DFT results

HSE gives CeNaPo2 (R-3m, no. 166) a calculated minimum direct band gap of 1.99 eV. r²SCAN gives Ru3Th7 (P63mc, no. 186) a Th 6d projected DOS at the Fermi level (states/eV per Th atom) of 0.79, a Th 5f projected DOS at the Fermi level (states/eV per Th atom) of 0.23 and a Ru 4d projected DOS at the Fermi level (states/eV per Ru atom) of 0.30. r2SCAN+rVV10 predicts that C13H16O4S2 (P21) has a shortest C–H bond length of 1.08 Å, a closest C–C contact distance of 1.33 Å and a shortest O–S bond length of 1.45 Å. r2SCAN+rVV10 predicts that C24H20Cl2O2 (P-1) has an absolute value of the nuclear quadrupole coupling constant of chlorine of 68.5 MHz and a maximum chlorine nuclear quadrupole resonance (NQR) frequency of 34.4 MHz. r²SCAN gives Li3RhNp2Se6 (C2/m) an occupied Se 4p band centre relative to the VBM of -3.19 eV. r2SCAN+rVV10 gives GdO(NO3) (Aem2) an absolute value of the nuclear quadrupole coupling constant of nitrogen of 0.600 MHz and a maximum nitrogen nuclear quadrupole resonance (NQR) frequency of 0.536 MHz. r2SCAN with spin–orbit coupling gives K2NaOCl (Amm2) a SOC-induced valence-band spin splitting of 0.00 meV and a spin-splitting energy ΔE (CB) of 0.00 meV. r²SCAN predicts that PtV2Ta (P42/mmc, no. 131) has a hyperbolic bandwidth of 0.00 eV and an avg. Im ε_inter for λ from 800 to 2500 nm of 61.